hexagonal WNbS₄ (P6̄m2, #187), Ta atom occupying a Nb lattice site, 1 in 4; PBE+D3(BJ); substitutional energy: 0.00 eV
trigonal W₂S₃Te (P3m1, #156), As atom occupying a S lattice site (site 3 of 3), 1 in 12; DFT (LDA) (remark: doubtful: it includes the strain energy of another functional's geometry); substitutional energy: 1.77 eV